Computed values

## MgCdSSe (Pmm2)
HSE06@PBE results
calculated energy band gap: 2.56 eV

## Tl5VO5 (C2/m)
PBE+U results
formation energy per atom: -1.29 eV per atom

## Ti2TaVO8 (Pmm2)
PBE results
magnetic moment per atom: 0.13 μB/atom

## In2Os2O7 (Fd-3m)
r2SCAN results
ρ: 9.402 g cm⁻³
nearest-neighbor distance averaged over all atoms: 2.048 angstrom
lattice parameter a: 10.07 angstrom
average nearest-neighbor distance at the 2-coordinate In site: 2.180 angstrom